a shorted capacitor of wurtzite Al0.67Sc0.33N (0001) between Hf(0001) electrodes, 8 cation planes thick, ordered alloy with zigzag chains of the rarer cation, hcp Hf strained to fit the film, single domain, at the interface that the polarization points away from
functional: r2SCAN+rVV10
remark: not checked against measurements; an interface reacted
area-normalised count of contacts from film scandium to electrode hafnium: 10.9 per nm²
minimum distance between Sc in the film and Hf in the electrode: 3.00 Å
average Sc–Hf contact length (Sc in the film, Hf in the electrode): 3.02 Å